DFT results

formula; symmetry; case; method; remark; result
O(2×1)/W(110) with threefold-hollow adsorption at θ_O = 0.5; -; "O atom (in ClMoO2; bonded to Mo, and to W of the surface) of reacted MoO2Cl2 (split into ClMoO2 (on W) and Cl (on W)), 0.88 nm⁻² coverage"; PBEsol ΔSCF on r²SCAN+rVV10 geometries; "not checked against measurements; other products may be lower"; O 1s binding energy shift relative to O bonded to Mo in gas-phase MoO2Cl2 (work function of the adsorbate-free surface added) -2.70 eV
trisilylamine adsorbed on Ge(100)-(2×1), with one Cl on each dimer atom; -; coverage 0.78 per nm², reacted: split into Si3NH8Cl (with Cl from the surface, unbound) and H (on Ge), 1 Si-H bond opened; ωB97M-V//r²SCAN+rVV10; "not checked against measurements; other products may be lower"; energy change on reactive adsorption of the gas-phase molecule (negative if exothermic) -1.02 eV
ligand redistribution SiF4(g) + AlI3(g) → SiF3I(g) + AlFI2(g); -; -; transition-state theory with Eckart tunneling on ωB97M-V//ωB97X-D3(BJ); not checked against measurements; "log10 per-collision reaction probability (HPL, 100 °C) -10.6; log10 per-collision reaction probability (HPL, 200 °C) -9.5; log10 per-collision reaction probability (HPL, 300 °C) -8.7; log10 per-collision reaction probability (HPL, 400 °C) -8.1"
amorphous phase of In-Ga-Zn-O with 5:1:3 cation stoichiometry; -; "In atom (bonded to 6 O; 3.67 Å from the defect) at an O vacancy (charge 0; the missing O was bonded to 2 In and 2 Zn; nearest metals Zn at 1.5 Å, In at 1.9 Å, In at 2.0 Å, Zn at 2.9 Å and Zn at 3.5 Å)"; r²SCAN; "not checked against measurements; a learned potential made the glass; the structure isn't a minimum in HSE06; with the core hole its sign may differ"; "initial-state In 1s binding energy relative to the average for indium in the defect-free film -0.12 eV; initial-state In 1s core-level binding energy shift relative to the same atom in the defect-free structure -0.09 eV"
amorphous phase of In-Ga-Zn-O with 2:1:2 cation stoichiometry; -; "Zn atom (bonded to 4 O; 3.54 Å from the defect) at interstitial H (charge -1; as a hydroxyl; nearest metals Zn at 2.4 Å, Zn at 2.5 Å, In at 2.7 Å, In at 2.9 Å and In at 3.0 Å)"; r²SCAN; "not checked against measurements; a learned potential made the glass; it may ionize in a larger cell; metals trap two of the electrons, and in HSE06 such forms are almost never as stable as charge +1; includes a lasting rearrangement of the glass; without the cell's charged background, about 0.2 eV higher per unit of positive charge; with the core hole its sign may differ"; "initial-state Zn 1s binding energy relative to the average for zinc in the defect-free film 0.71 eV; initial-state Zn 1s core-level binding energy shift relative to the same atom in the defect-free structure 0.09 eV"
the gas-phase protolysis Zr(OH)2F2 + H2O → Zr(OH)3F + HF; -; -; ωB97X-D3(BJ); -; "molar reaction entropy ΔrS at T = 298 K and p = 1 bar 2.9 J/(mol K); ZPE correction to ΔH_rxn -5.3 kJ mol⁻¹"
otherwise clean Si(001)-2×1, with one C atom just under the site; -; "reaction BH2* → BH* + H* (decomposition of an adsorbed fragment; the group's H moves to a surface Si atom that is three or more bonds from its site, and its B atom bonds to a surface Si atom that is two bonds from its site) at the two atoms of one dimer (Si-BH2 and Si-H), 2.36 nm² cell"; RPBE//r²SCAN+rVV10; "r2SCAN+rVV10 missed its lab check on barriers; may be too high, as neighbouring dimers tilt alike at a saddle; the surface rearranged as it relaxed"; E_act 0.87 eV
freestanding (001)-oriented antipolar Pbca HfO2 thin film with a thickness of 2 cation layers; -; orientation given in the axes of a 10.0 × 5.2 × 5.0 Å cell, both faces clean; r²SCAN+rVV10; "not checked against measurements; the film left that phase as it relaxed, and what it became depends on the search"; "avg. bond length of surface O (CN = 4) 2.18 Å; average q_Bader of surface O bound to 4 cations -1.36 e"
reaction Ni(CH2CHCH2)(Cp)* → Ni(CH2CCH2)(Cp)* + H* on Si-terminated NiSi2(111) precovered with 5.2 I per nm²; -; simulation cell of 1.15 nm² in the surface plane; RPBE//rev-vdW-DF2; "it binds differently on the clean surface; the clean surface's value is doubtful"; transition-state destabilization relative to the clean surface, both energies referenced to the gas (positive = less stable) 1.21 eV
non-crystalline In-Ga oxide of metal composition In:Ga = 1:5; -; "O atom (of a hydroxyl; neighbours Ga at 1.93 Å (which has 4 O), Ga at 2.03 Å (5 O), In at 2.46 Å (6 O); H at 0.997 Å; 1.0 Å from the defect) at interstitial H (charge +1; as a hydroxyl; nearest metals Ga at 2.5 Å, In at 2.6 Å, Ga at 2.6 Å, Ga at 2.7 Å and In at 2.8 Å)"; LAK on r²SCAN geometries; "such values missed their lab check; a learned potential made the glass"; "¹⁷O quadrupole coupling constant (C_Q) -5.04 MHz; EFG tensor asymmetry 0.51"
α-quartz silica; P3221; complex formed by an arsenic atom occupying a silicon lattice site and a hafnium atom occupying a silicon lattice site, charge 0, spin 1/2, about C1 symmetry, nucleus: O with 2 Si at 1.62 to 1.63 Å, 4.23 Å from the atom with the most spin; HSE06; this charge is never the stable one; "¹⁷O A-tensor eigenvalue of smallest magnitude -1.06 MHz; ¹⁷O principal hyperfine coupling constant (middle by magnitude) -1.09 MHz; ¹⁷O principal hyperfine coupling constant (largest in magnitude) -9.16 MHz; core-polarisation term of the isotropic ¹⁷O HFCC 2.08 MHz"
non-crystalline Ga-Zn oxide of metal composition Ga:Zn = 1:1; -; "O atom (bonded to 2 Ga and 1 Zn; 1.84 Å from the defect) at an O vacancy (charge +2; the missing O was bonded to 3 Ga; nearest metals Ga at 1.8 Å, Ga at 1.8 Å, Ga at 2.3 Å, Zn at 3.3 Å and Zn at 3.4 Å)"; LAK on r²SCAN geometries; "such values missed their lab check; a learned potential made the glass; includes a lasting rearrangement of the glass"; ¹⁷O quadrupole coupling constant (C_Q) 5.52 MHz